TbH2O2Cl [P21/m], (010) surface, 5.4 Å film / HSE03 (remark: not the ground state) / conduction band minimum below the vacuum level 2.33 eV
IrCoZn6 [Pmm2], neutral Zn vacancy (site 1 of 4), 32-atom cell / r²SCAN+rVV10 / near-Fermi-level density of states (DOS, window half-width ≈ 0.4 eV) 0.412 states/eV per atom
tetragonal Ca$_2$Cu$_4$GaSi$_3$ [P-4m2], V$_{Cu}^{×}$ center (site 3 of 3), 30-atom cell, from the pure elements / vdW-DF-cx (remark: doubtful: it includes the strain energy of another functional's geometry) / energy of formation 0.85 eV
tetragonal TiTa$_4$Nb$_5$ [P4/mmm] / HSEsol+SOC / computed band gap 0.00 eV
trigonal CsRbZn$_2$P$_2$ [P-3m1] / hybrid DFT (HSE06) / volume 27.7 Å^3/atom
Mn13Si3 [Pm-3m] / DFT-PBEsol / near-Fermi-level density of states (DOS, window half-width ≈ 0.4 eV) 1.112 states/eV per atom / spin polarisation of the electronic states near the Fermi level 33.72 % / maximum local spin moment 2.082 μB
tetragonal Ni$_{15}$Sn$_4$Sb [P4/mmm], Zn$_{Ni}$ center (site 5 of 6), 6.67% Zn / DFT (LDA) (remark: doubtful: the average over energy may be far from the value at the Fermi level itself, and can even change the other way) / near-Fermi-level density of states (DOS, window half-width ≈ 0.4 eV) 0.667 states/eV per atom
cubic Ti$_6$Al$_2$C [Fm-3m] / rev-vdW-DF2 / total magnetic moment per atom 0.21 μB per atom
tetragonal LiMgBN$_2$ (100) surface [I-4m2], 7.6 Å film / hybrid DFT (HSE06) / computed direct band gap 3.634 eV
monoclinic Al$_2$Se$_5$ [C2/m], V$_{Se}^{×}$ center (3-fold site), 42-atom cell / rVV10 (remark: doubtful: the cell's symmetry or starting geometry may have kept it from a lower structure) / computed largest gap near E$_F$ 1.153 eV / computed gap between the highest occupied and lowest unoccupied levels 1.153 eV
BaSr2Zr2PbO9 [P3m1] / DFT (r2SCAN) / heat of formation -3.05 eV/atom
tetragonal Au$_8$Cu (001) surface [I4/mmm], 3.9 Å film / DFT-PBEsol (remark: doubtful) / near-Fermi-level density of states (DOS, window half-width ≈ 0.2 eV) 0.328 states/eV per atom